Simulation summary

hydroxylated monoclinic HfO₂(1̄11) surface (2.3 terminal OH/nm², 2.3 bridging OH/nm²), O atom (in C6H17HfN2O; bonded to H and Hf, and to Hf of the surface) of the adsorbed product of the step O-Hf(NEtMe)3* + H2O → O-Hf(NEtMe)2(OH)* + HNEtMe (earlier: Hf(NEtMe)4 binds at O-H and loses NEtMe as HNEtMe), 0.76 nm⁻² coverage by r2SCAN on r2SCAN+rVV10 geometries (remark: the product may have lower forms) → ground-state partial charge on O from Bader analysis -1.34 e, QTAIM charge of O in the presence of the core hole, including the hole's charge -0.83 e, ΔN_Bader of the adsorbate (core-hole state minus ground state, overestimates charge transfer) 0.22
a-Al₂O₃ with OH coverage of 7.2 nm⁻², surface O atom (bonded to H and Al, and to Si of the adsorbate; 0.1 Å below the adsorbate-free surface's top heavy atom) beside intact adsorbed Si2Cl6, 0.90 nm⁻² coverage by r2SCAN on r2SCAN+rVV10 geometries (remark: one small patch, and a learned potential made the glass; the surface is metastable, as it has a lower form; a bond of the surface opens) → ground-state partial charge on O from Bader analysis -1.50 e, QTAIM charge of O in the presence of the core hole, including the hole's charge -1.11 e
hydroxylated (1̄11) face of monoclinic-phase ZrO₂ bearing 4.5 bridging OH groups per square nanometer, surface O atom (bonded to 2 H and Zr; donating an H bond to S; 1.0 Å above the adsorbate-free surface's top heavy atom) beside reacted EtSH (split into C2H5S (on Zr) and H (on O)), 0.75 nm⁻² coverage by r2SCAN on r2SCAN+rVV10 geometries (remark: other products may be lower) → ground-state partial charge on O from Bader analysis -1.33 e, QTAIM charge of O in the presence of the core hole, including the hole's charge -0.89 e
bixbyite In2O3 (space group Ia-3), Zr on In's site next to interstitial O, charge +1, on the In site with 6 O at 2.13 to 2.23 Å, atom: O with 1 O at 1.48 Å, 1 Zr at 2.09 Å and 1 In at 2.13 Å, part of the defect by r2SCAN → ground-state q_Bader(O) -0.68 e, Bader charge difference Δq of O (defective minus pristine crystal) 0.61 e
α-BeO, O vacancy, charge -2, atom: O with 3 Be at 1.54 to 1.60 Å, 2.9 Å from the defect by r2SCAN (remark: leaves out electrons in basins with no nucleus) → ground-state q_Bader(O) -1.72 e, Bader charge difference Δq of O (defective minus pristine crystal) 0.00 e
wurtzite ZnO (space group No. 186), Al atom occupying a Zn lattice site complexed with a Sn atom occupying a Zn lattice site, charge +1, atom: O with 1 Al at 1.76 Å, 2 Zn at 2.00 Å and 1 Sn at 2.39 Å, 1.8 Å from the defect by r2SCAN → ground-state q_Bader(O) -1.44 e, Bader charge difference Δq of O (defective minus pristine crystal) -0.17 e
α-cristobalite SiO₂(101) surface with 4.9 single silanol groups per nm², O atom (in C2H8GaHfO3; bonded to H, Hf and Ga) of the adsorbed product of the step Hf-O-H* + GaMe3 → Hf-O-GaMe2* + CH4 (earlier: HfCl4 binds at O-H and loses Cl as HCl, then H2O replaces the grafted group's Cl with OH, releasing HCl (three times)), 0.61 nm⁻² coverage by r2SCAN on r2SCAN+rVV10 geometries (remark: the product may have lower forms) → ground-state partial charge on O from Bader analysis -1.31 e, QTAIM charge of O in the presence of the core hole, including the hole's charge -0.78 e, ΔN_Bader of the adsorbate (core-hole state minus ground state, overestimates charge transfer) 0.15
β-Si₃N₄(0001) surface with 6.0 NH₂ and 6.0 NH groups per nm², O atom (in C8H8O2Ru; bonded to C; one of 2 alike) of the adsorbed product of the step Ru(chd)(CO)3 → Ru(chd)(CO)2* + CO (chd = 1,3-cyclohexadiene), 0.67 nm⁻² coverage by r2SCAN on r2SCAN+rVV10 geometries (remark: the product may have lower forms) → ground-state partial charge on O from Bader analysis -1.19 e, QTAIM charge of O in the presence of the core hole, including the hole's charge -0.70 e, ΔN_Bader of the adsorbate (core-hole state minus ground state, overestimates charge transfer) 0.13, CLS_max − CLS_min for O 1s over like atoms (initial state) 0.09 eV
bare (110) face of GaAs, O atom (bonded to H and C) of intact adsorbed acetic acid, 0.74 nm⁻² coverage by r2SCAN on r2SCAN+rVV10 geometries (remark: less sure, as electrons probably drifted into a level that the hole pulls down) → QTAIM charge of O in the presence of the core hole, including the hole's charge -0.73 e, ΔN_Bader of the adsorbate (core-hole state minus ground state, overestimates charge transfer) 0.34
Ru(0001) with one hcp-bound O atom per four top-layer Ru atoms (2×2 periodicity), O atom (bonded to Ru, and to 2 Ru of the surface) of intact adsorbed RuO4, 0.99 nm⁻² coverage by r2SCAN on r2SCAN+rVV10 geometries (remark: partly dissociated, with a bond stretched by over 18%; at best metastable, as a reacted form is lower) → ground-state partial charge on O from Bader analysis -0.86 e, QTAIM charge of O in the presence of the core hole, including the hole's charge -0.65 e, ΔN_Bader of the adsorbate (core-hole state minus ground state, overestimates charge transfer) 0.82
amorphous HfO₂ sandwiched between TaN(001) electrodes with 4.8 additional O atoms/nm², O atom (bonded to 2 Ta at 2.16 to 2.23 Å and 2 Hf at 2.22 to 2.31 Å; 1.8 Å from the defect's centre; 1.9 Å into the amorphous HfO2 from the electrode's outer plane) at an O vacancy (2.0 Å into the amorphous HfO2 from the electrode's outer plane) in a stack by r2SCAN (remark: one small model of the interface; the stack has a lower, rebuilt form; includes a wider rearrangement of the stack; atoms move off their sites; a lower structure may be missing) → Bader partial charge q of oxygen (ground state) -1.33 e, on-site electron population difference, core-hole state minus ground state, in bands within ~1 eV of E_F -0.01
ordered Hf₀.₅Zr₀.₅O₂ (space group No. 7), Zr vacancy complexed with interstitial H, -1 charge state, polar o-phase, Hf and Zr ordered on alternate (001) planes by r2SCAN → avg. Bader charge (2 O sites, 3.7 Å from defect center) -1.33 e, Bader charge of one Hf atom 4.0 Å from the defect center 2.66 e